Simulation summary

Within DFT (PBEsol), KNi2Te2 in I4/mmm is found to have a density of 5.958 g/cm³, a mean distance to the nearest neighbour of 2.700 Å, a lattice constant a of 4.045 Å, a lattice constant c of 14.03 Å and a mean distance from the Te site to its 4 nearest neighbours of 2.496 Å.

Within r2SCAN meta-GGA, AlMo<sub>5</sub> in No. 65 is found to have a density of 9.070 g/cm³, a mean distance to the nearest neighbour of 2.678 Å, a lattice constant a of 4.428 Å, a lattice constant b of 9.399 Å, a lattice constant c of 4.458 Å and a mean distance from the Al site to its 8 nearest neighbours of 2.751 Å.

AuHg<sub>2</sub>AlS<sub>4</sub> in No. 121 was studied in HSE06 hybrid DFT, where its density equals 6.696 g/cm³, its mean distance to the nearest neighbour equals 2.375 Å, its lattice constant a equals 5.761 Å, its lattice constant c equals 11.26 Å and its mean distance from the Au site to its 4 nearest neighbours equals 2.537 Å.

Cu5CoPd3Pt in Pmm2 was studied in DFT (PBEsol), where its density equals 11.66 g/cm³, its mean distance to the nearest neighbour equals 2.559 Å, its lattice constant a equals 2.707 Å, its lattice constant b equals 3.461 Å, its lattice constant c equals 13.54 Å and its mean distance from the Cu site to its 12 nearest neighbours equals 2.624 Å.

CrPt<sub>2</sub> in No. 71 was studied in r2SCAN meta-GGA (remark: not the ground state; doubtful), where its density equals 17.55 g/cm³, its mean distance to the nearest neighbour equals 2.644 Å, its lattice constant a equals 2.693 Å, its lattice constant b equals 3.788 Å, its lattice constant c equals 8.200 Å and its mean distance from the Cr site to its 12 nearest neighbours equals 2.693 Å.

LiAl<sub>2</sub>IO<sub>6</sub> in No. 146 was studied in HSE06 hybrid DFT, where its density equals 4.686 g/cm³, its mean distance to the nearest neighbour equals 1.905 Å, its lattice constant a equals 5.147 Å, its lattice constant c equals 13.15 Å and its mean distance from the Al site to its 6 nearest neighbours equals 1.926 Å.

In<sub>3</sub>Ga<sub>2</sub>Sb<sub>5</sub> in No. 5 was studied in r2SCAN meta-GGA, where its density equals 5.579 g/cm³, its mean distance to the nearest neighbour equals 2.714 Å, its lattice constant a equals 14.24 Å, its lattice constant b equals 6.389 Å, its lattice constant c equals 10.07 Å and its β of the conventional cell equals 134.8 °.

MoFeIrPb in No. 160 was studied in DFT (PBEsol), where its density equals 14.50 g/cm³, its mean distance to the nearest neighbour equals 2.727 Å, its lattice constant a equals 4.463 Å, its lattice constant c equals 10.98 Å and its mean distance from the Pb site to its 8 nearest neighbours equals 2.737 Å.

In<sub>5</sub>GaAs<sub>6</sub> in No. 156 was studied in r2SCAN meta-GGA, where its density equals 5.489 g/cm³, its mean distance to the nearest neighbour equals 2.595 Å, its lattice constant a equals 4.259 Å, its lattice constant c equals 21.06 Å and its mean distance from the As site to its 4 nearest neighbours equals 2.617 Å.

Within rev-vdW-DF2, P in I4/mmm is found to have a density of 3.309 g/cm³, a mean distance to the nearest neighbour of 2.383 Å, a lattice constant a of 2.383 Å, a lattice constant c of 5.474 Å and a mean distance from the P site to its 4 nearest neighbours of 2.383 Å. In the lab, P (P4 molecular solid) shows a density of 1.82 g/cm³ (298 K).

Within r2SCAN meta-GGA, LuWN<sub>3</sub> in No. 161 is found to have a density of 10.97 g/cm³, a mean distance to the nearest neighbour of 1.962 Å, a lattice constant a of 5.478 Å, a lattice constant c of 14.01 Å and a mean distance from the Lu site to its 6 nearest neighbours of 2.346 Å.

Within r2SCAN meta-GGA, HfTiN in P4/nmm is found to have a density of 9.754 g/cm³, a mean distance to the nearest neighbour of 2.135 Å, a lattice constant a of 3.209 Å, a lattice constant c of 7.947 Å and a mean distance from the Ti site to its first shell of neighbours of 2.094 Å.

Within r2SCAN meta-GGA, ScPt<sub>5</sub>As in No. 123 is found to have a density of 16.03 g/cm³, a mean distance to the nearest neighbour of 2.615 Å, a lattice constant a of 4.010 Å, a lattice constant c of 7.057 Å and a mean distance from the As site to its 8 nearest neighbours of 2.534 Å.

Within HSE06 hybrid DFT, Rb2CuBrCl2I in Amm2 (remark: not the ground state) is found to have a density of 3.223 g/cm³, a mean distance to the nearest neighbour of 2.685 Å, a lattice constant a of 4.521 Å, a lattice constant b of 11.59 Å, a lattice constant c of 10.07 Å and a mean distance from the Cu site to its 4 nearest neighbours of 2.412 Å.

Within HSE06 hybrid DFT, Zn3HgSe4 in Fmm2 (Amm2 order) is found to have a density of 6.022 g/cm³, a mean distance to the nearest neighbour of 2.493 Å, a lattice constant a of 8.228 Å, a lattice constant b of 8.230 Å and a lattice constant c of 11.61 Å.

YIrAl<sub>6</sub> in No. 123 was studied in DFT (PBEsol), where its density equals 4.954 g/cm³, its mean distance to the nearest neighbour equals 2.582 Å, its lattice constant a equals 4.165 Å, its lattice constant c equals 8.560 Å and its mean distance from the Y site to its 16 nearest neighbours equals 3.373 Å.

Within r2SCAN meta-GGA, Hf<sub>3</sub>In<sub>5</sub> in No. 47 is found to have a density of 10.63 g/cm³, a mean distance to the nearest neighbour of 3.033 Å, a lattice constant a of 4.276 Å, a lattice constant b of 4.502 Å, a lattice constant c of 9.006 Å and a mean distance from the In site to its 12 nearest neighbours of 3.134 Å.

TiCo in No. 221 ((110) biaxial strain, ε = +2%) was studied in DFT (PBEsol), where its density equals 6.851 g/cm³, its mean distance to the nearest neighbour equals 2.528 Å, its shortest distance from Co to its first shell of neighbours equals 2.528 Å, its longest distance from Co to its first shell of neighbours equals 2.597 Å and its strain normal to the (110) plane equals -2.092 %.

In3NAs2 in P3m1 was studied in r2SCAN meta-GGA, where its density equals 5.888 g/cm³, its mean distance to the nearest neighbour equals 2.406 Å, its lattice constant a equals 4.053 Å, its lattice constant c equals 20.15 Å and its mean distance from the In site to its first shell of neighbours equals 2.480 Å.

Zr8Pt in I4/mmm was studied in r2SCAN meta-GGA, where its density equals 7.845 g/cm³, its mean distance to the nearest neighbour equals 2.990 Å, its lattice constant a equals 10.78 Å, its lattice constant c equals 3.367 Å and its mean distance from the Zr site to its first shell of neighbours equals 3.196 Å.

MnCo<sub>3</sub>Al<sub>2</sub>Ga<sub>2</sub> in No. 99 was studied in DFT (PBEsol), where its density equals 7.572 g/cm³, its mean distance to the nearest neighbour equals 2.460 Å, its lattice constant a equals 2.807 Å and its lattice constant c equals 23.66 Å.

Within r2SCAN meta-GGA, HgSn<sub>2</sub>Se<sub>3</sub> in No. 139 is found to have a density of 7.188 g/cm³, a mean distance to the nearest neighbour of 2.933 Å, a lattice constant a of 4.145 Å, a lattice constant c of 18.15 Å and a mean distance from the Hg site to its 6 nearest neighbours of 2.996 Å.

Within r2SCAN meta-GGA, Ti2IrGa3 in R-3m is found to have a density of 9.054 g/cm³, a mean distance to the nearest neighbour of 2.646 Å, a lattice constant a of 5.063 Å, a lattice constant c of 12.32 Å and a mean distance from the Ti site to its 16 nearest neighbours of 2.996 Å.

Rb2PdF3Cl in Amm2 was studied in DFT (PBEsol), where its density equals 3.951 g/cm³, its mean distance to the nearest neighbour equals 2.269 Å, its lattice constant a equals 3.796 Å, its lattice constant b equals 9.797 Å, its lattice constant c equals 8.360 Å and its mean distance from the Rb site to its 6 nearest neighbours equals 2.880 Å.